Simulation summary

formula & space group & method & remark & result \\
\hline
hexagonal V2W4B2C5(20-23) & P-6m2 & r2SCAN & - & specific surface energy 3.3 J/m^2 \\
chalcopyrite BeGeAs2 & - & r2SCAN+rVV10 & - & heat of formation -0.2 eV per atom \\
triclinic Ag7Ga8MoTe4S12 & P1 & HSE06 & - & calculated bandgap 0.6 eV \\
Sc6MgN2 & P-3m1 & r2SCAN & the magnetic order is undecided & magnetization M 0.0 Bohr magnetons per atom \\
tetragonal Hf5Os6Ga2 & I4/mmm & r2SCAN & - & modulus of elasticity in shear 134 GPa; Young's modulus of elasticity 336 GPa \\
Ti14C13Bi & R3m & PBEsol & - & volume 11 Å³/atom \\
rhombohedral Fe9Zn(0001) & R-3m & RPBE & - & E_ads(H) from RPBE -0.44 eV; E_ads(N) from RPBE -0.85 eV; ΔE_H* − ΔE_N* (RPBE) 0.41 eV \\
CdBe3Se4 & P21 & HSE06 & - & calculated E_g^dir 3.73 eV \\
tetragonal Ru2PtZn6 & I4/mmm & r2SCAN & - & heat of formation -0.1 eV per atom \\
orthorhombic Rb2ZnBe2Te4 & Ibam & r2SCAN+rVV10, Reuss's bound at 300 K & - & bulk modulus (Reuss bound) at 300 K calculated with r²SCAN 23.1 GPa \\
triclinic YBiAlRhO6 & P-1 & HSE06 & - & calculated E_g^dir 3.38 eV; calculated E_g (with SOC) 2.98 eV \\
rhombohedral HfMn2 & R-3m & r2SCAN & - & magnetization M 0.7 Bohr magnetons per atom \\